Sr3H5At (No. 63)
functional: r2SCAN
electron mass (along b): 0.43 m_e
electron mass (along c): 0.57 m_e
electron mass (along a): 0.88 m_e

MnO2 (P42/m)
functional: r2SCAN+U
electron mass (in the ab plane): 2.7 m_e
electron mass (along c): 1.5 m_e

Tl2HgUBr8 (No. 10)
functional: r2SCAN+U
electron mass (at 17° from a): 27 m_e

C15H21NO3 (No. 4)
functional: r2SCAN+rVV10
electron mass (along b): 1.1 m_e
electron mass (along a): 15 m_e

indium monosulfide (No. 139)
functional: r2SCAN
electron mass (in the ab plane): 0.95 m_e
electron mass (along c): 0.15 m_e
measured: InS (orthorhombic, Pnnm): electron mass 0.4 m_e

Na2MnO2 (No. 15)
functional: r2SCAN+U
electron mass (at 23° from the normal to the ab plane): 0.42 m_e
electron mass (across that direction): 0.40 m_e

YAuOTe (No. 129)
functional: r2SCAN
electron mass (in the ab plane): 0.61 m_e
electron mass (along c): 0.53 m_e

TlAl(BO3)2 (R-3)
functional: r2SCAN
electron mass (in the ab plane): 0.69 m_e
electron mass (along c): 1.5 m_e

Rb2PbBe2F8 (No. 166)
functional: r2SCAN
electron mass (in the ab plane): 1.3 m_e
electron mass (along c): 2.8 m_e

RbAgSeO4 (P63)
functional: r2SCAN
electron mass (in the ab plane): 0.45 m_e
electron mass (along c): 0.57 m_e

CuS2Br (No. 14)
functional: r2SCAN+rVV10
electron mass (along b): 0.81 m_e
electron mass (at 6° from [10−1]): 2.7 m_e
electron mass (at 24° from [101]): 3.3 m_e

BaPbCl4 (P4/mmm)
functional: r2SCAN+rVV10
electron mass (in the ab plane): 0.36 m_e
electron mass (along c): 0.99 m_e

Rb2Ac2PaSe6 (C2/m)
functional: r2SCAN+rVV10
electron mass (along b): 2.8 m_e
electron mass (at 3° from a): 3.0 m_e
electron mass (at 3° from the normal to the ab plane): 18 m_e

C4H6ClN3O4 (No. 14)
functional: r2SCAN+rVV10
electron mass (along b): 1.9 m_e
electron mass (along a): 4.8 m_e

Ra2LaCu2CoO7 (No. 47)
functional: r2SCAN+U
electron mass (along b): 0.47 m_e
electron mass (along a): 0.71 m_e
electron mass (along c): 3.7 m_e

CuCoGeS4 (Imma)
functional: r2SCAN
electron mass (along b): 0.40 m_e
electron mass (along c): 0.42 m_e
electron mass (along a): 0.62 m_e

K3Mn2Cl2F5 (No. 139)
functional: r2SCAN+U
electron mass (in the ab plane): 0.52 m_e
electron mass (along c): 0.49 m_e

Cs3Mn2Cl2F5 (No. 139)
functional: r2SCAN+U
electron mass (in the ab plane): 0.52 m_e
electron mass (along c): 0.41 m_e

PbWO4I (No. 12)
functional: r2SCAN+rVV10
electron mass (at 3° from c): 0.50 m_e
electron mass (at 3° from the normal to the bc plane): 7.2 m_e
electron mass (along b): 20 m_e

CsKPdF6 (No. 156)
functional: r2SCAN
electron mass (in the ab plane): 6.0 m_e

Cs3NaV2Cl9 (No. 12)
functional: r2SCAN+U+rVV10
electron mass (at 18° from [101]): 9.8 m_e

Pd2PoO4 (No. 88)
functional: r2SCAN
electron mass (in the ab plane): 2.2 m_e
electron mass (along c): 1.3 m_e

C18H13N5 (No. 2)
functional: r2SCAN+rVV10
electron mass (at 10° from the normal to the ab plane): 3.9 m_e
electron mass (at 2° from [1−10]): 7.3 m_e
electron mass (at 11° from [110]): 28 m_e

KCaTiBr6 (No. 15)
functional: r2SCAN+U+rVV10
electron mass (along a): 9.3 m_e
electron mass (along b): 25 m_e

SrPt3O6 (No. 65)
functional: r2SCAN
electron mass (along c): 1.5 m_e
electron mass (along a): 1.9 m_e
electron mass (along b): 2.9 m_e

SrPuO4 (No. 12)
functional: r2SCAN
electron mass (at 6° from the normal to the ab plane): 3.8 m_e
electron mass (along b): 5.2 m_e
electron mass (at 6° from a): 32 m_e

Ac2AgPuO8 (P-1)
functional: r2SCAN
electron mass (at 19° from the normal to the ab plane): 1.0 m_e
electron mass (at 20° from [1−10]): 1.8 m_e
electron mass (at 17° from [110]): 3.2 m_e

BiMnSe2Br (Pnma)
functional: r2SCAN+rVV10
electron mass (along b): 0.19 m_e
electron mass (along a): 0.71 m_e
electron mass (along c): 1.3 m_e

KSb2Cl7 (No. 2)
functional: r2SCAN+rVV10
electron mass (at 28° from [1−1−1]): 1.1 m_e
electron mass (at 10° from [110]): 1.6 m_e
electron mass (at 9° from [1−11]): 4.0 m_e

ZnNiTiO(PO4)2 (No. 62)
functional: r2SCAN+U
electron mass (along b): 3.2 m_e
electron mass (along c): 24 m_e

Rb3Ce2CrS6 (No. 12)
functional: r2SCAN+rVV10
electron mass (at 2° from [10−1]): 2.2 m_e
electron mass (along b): 11 m_e
electron mass (at 5° from [101]): 14 m_e

Cd4SeS3 (No. 160)
functional: r2SCAN+rVV10
electron mass (in the ab plane): 0.14 m_e
electron mass (along c): 0.15 m_e